Simulation summary

Formula; Space group; Functional; Result
Zn2ScGa3O8; R-3m; r²SCAN+D3(BJ); "hole mass (harmonic mean over directions) 1.484 m_e; shear modulus (Hill average) 81.42 GPa; Young's modulus (Hill average) 213.7 GPa; highest zone-centre vibration of the computed cell 695.1 cm⁻¹; energy of mixing from ZnGa2O4 and ZnSc2O4 in the Fd-3m structure 25.72 meV/atom; Poisson's ratio (Hill average) 0.312"
HfZrSi2; P21/m; PW91; density of states within about 0.2 eV of the Fermi level 0.243 states/eV per atom